| crystal | case | method | remark | bulk-to-segregation-site energy difference for the solute, substitutional in bulk WSi₂ as reference (negative = exothermic segregation) [eV] |
|---|---|---|---|---|
| Cl substitution for Si at the (114)[1-10] symmetric tilt GB in C11b-type WSi₂ | replacing silicon 0.2 Å from the grain-boundary plane, one solute atom for every 0.82 nm² | r2SCAN | not checked against measurements | -1.88 |